Computed values

DFT-r2SCAN run on Pt2SnSr5 (I4/mcm, No. 140) finished: colour CIELAB (L*) = 74, colour CIELAB (a*) = -1, colour CIELAB (b*) = 5, colour CIELAB (C*) = 5
DFT-r2SCAN run on Ba2InRh (Amm2, No. 38) finished: colour CIELAB (L*) = 76, colour CIELAB (a*) = 4, colour CIELAB (b*) = -2, colour CIELAB (C*) = 4
DFT-r2SCAN run on IrRh6V2 (C2/m, No. 12) finished: colour CIELAB (L*) = 89, colour CIELAB (a*) = 0.00, colour CIELAB (b*) = 0.00, colour CIELAB (C*) = 0.00
DFT-r2SCAN run on AgCa2Sn (Fm-3m, No. 225) finished: colour CIELAB (L*) = 75, colour CIELAB (a*) = 3, colour CIELAB (b*) = -4, colour CIELAB (C*) = 5